Calculated properties

r²SCAN predicts that WCo (P63/mmc) has a formation energy of 0.12 eV per atom.
r²SCAN gives zinc incorporated on the aluminum sublattice (5-fold site) in Ti2CoCu3Al2 (Pm) (substitution level 1/8) an energy of substitution of 0.61 eV.
r²SCAN gives Hg2Zn3SeS2Te2 (Cm) an energy of mixing ΔE_mix (reference states: Hg2Zn3Se3Te2 and Hg2Zn3S3Te2, both in space group Cm) of 1.649 meV per atom.
rev-vdW-DF2 gives ScS (P63/mmc) an electronic DOS in a window of about ±0.2 eV centered on the Fermi energy of 0.586 states/eV per atom and an average Fermi velocity of 4.038 10⁵ m/s.
PBEsol predicts that a (001) surface slab of Ta2Rh2In (thickness ≈ 8 Å, indices referred to the ordered cell, V substituted for the outermost Ta) has an electronic DOS in a window of about ±0.2 eV centered on the Fermi energy of 1.489 states/eV per atom, a spin polarization near E_F of 72.75 % and a largest local spin magnetic moment μ_spin of 1.799 μB.
LDA predicts that a neutral Mo vacancy (15-fold site) in Mo10Si5P (C2) (32-atom cell) has an electronic DOS in a window of about ±0.4 eV centered on the Fermi energy of 0.643 states/eV per atom.
N12 predicts that Co2ZnAl3 (P4/mmm) has an electronic DOS in a window of about ±0.2 eV centered on the Fermi energy of 0.465 states/eV per atom, a spin polarization near E_F of 3.82 % and a largest local spin magnetic moment μ_spin of 0.353 μB.
LDA predicts that Hf6C3N2O (100) (C2/m) (thickness t = 20.5 Å) has an electronic DOS in a window of about ±0.2 eV centered on the Fermi energy of 0.255 states/eV per atom.
HSE06 gives PtCu2Al2 (P3m1) a calculated band gap of 0.00 eV.
HSE06 gives a neutral ruthenium-site vacancy in YRuP (P-62m) (27-atom simulation cell, with respect to the elemental phases) (remark: doubtful: it includes the strain energy of another functional's geometry) a defect formation energy of 1.23 eV.
HSE06 predicts that Ru3Rh (P-6m2) has an electronic DOS in a window of about ±0.4 eV centered on the Fermi energy of 0.691 states/eV per atom.
PBEsol+D3(BJ) gives In3Au2Sb3P2 (C2/m) (remark: doubtful: it includes the strain energy of another functional's geometry) an energy of mixing ΔE_mix (reference states: In3Au2Sb5 and In3Au2P5, both in space group C2/m) of -10.69 meV per atom.
HSE06 predicts that antimony incorporated on the selenium sublattice (next to 3 Cd and 1 Mg) in MgCd6ZnSe8 (P-42m) (substitution level 1/16) (remark: doubtful) has an energy of substitution of 2.82 eV.
sX-LDA gives Al2O3 (10-10) (P63/mmc) (thickness t = 5.2 Å) an E_vac − E_CBM of 3.39 eV. Measurements on Al2O3 (phase not stated) find an electron affinity of 1.35 eV.
r²SCAN gives NiTe (11-20) (R3m) (thickness t = 15.5 Å) a mean nearest-neighbour distance of 2.505 angstrom, a film thickness t from the outermost nuclear positions of 14.24 angstrom and a closest atom–atom distance of 2.458 angstrom.
PBEsol+DMFT predicts that Cd substituting for Ag in CoNiAgCu (Pmm2) (1 in 8) has a maximum PM-phase persistent d-shell moment of 1.462 μB and a maximum instantaneous local moment of a d shell of 1.796 μB.